Simulation summary

Task: estimate the DFT (r2SCAN) result for a (110) film of SiO2 (about 12 Å thick, with S for the outermost O).
Answer: ionization potential (IP) 7.42 eV

Task: estimate the BLYP result for the (11-20) surface of ZnGeN2 in R3m (8.1 Å film).
Answer: ionization potential (IP) 5.21 eV

Q: What does HSE06@PBE give for a (001) film of TeO2 (about 9 Å thick, with Si for the outermost Te)?
A: The ionization potential (IP) is 7.62 eV.

Task: estimate the hybrid DFT (HSE06) result for an isolated sheet of BP in P63/mmc (3L).
Answer: ionization potential (IP) 5.48 eV

Q: What does AM05 give for a (11-20) slab of alpha-alane (AlH3) (slab thickness = 9.0 Å)?
A: The ionization potential (IP) is 6.35 eV.

Q: What does DFT (r2SCAN) give for the Bi2Mg2Ca(0001) surface in P-3m1 (slab thickness = 22.8 Å)?
A: The ionization potential (IP) is 3.85 eV.

Q: What does hybrid DFT (HSE06) give for an isolated sheet of Bi4Sb2STe8 in C2/m (2L)?
A: The ionization potential (IP) is 5.30 eV.

Task: estimate the LDA+SOC result for an isolated sheet of BiSbTe3.
Answer: ionization potential (IP) 5.35 eV

Q: What does DFT (LDA) give for an isolated sheet of GeBiSbTe4 in R3m (1L)?
A: The ionization potential (IP) is 5.15 eV.

Q: What does DFT (PBEsol) give for the ZnBa3P2S(110) surface in P4/mmm (slab thickness = 6.6 Å)?
A: The ionization potential (IP) is 2.82 eV.

Task: estimate the PBE+D4 result for the BiSbO4(010) surface in Cmmm (slab thickness = 11.2 Å).
Answer: ionization potential (IP) 6.09 eV

Q: What does HSE06@PBE give for the hexagonal La2O3(0001) surface in P-3m1 (slab thickness = 6.2 Å)?
A: The ionization potential (IP) is 6.74 eV.